{"formula": "boron impurity occupying silicon site 1 in plane 2, surrounded by 4 Si, at an amorphous Ti0.50Si0.50 contact on silicon (sample 23)", "xc": "HSE06 + SOC", "segregation energy from the bulk [eV]": -0.88, "shift of the electron barrier [eV]": 0.230}
{"formula": "substitutional P on Ge site 3 of plane 2, with 1 Ge and 3 Si nearest neighbors, in sample 3 of an amorphous Ti0.33(Si,Ge)0.67 contact to Si0.5Ge0.5", "xc": "HSE06 + SOC", "segregation energy from the bulk [eV]": -0.95, "shift of the electron barrier [eV]": -0.620}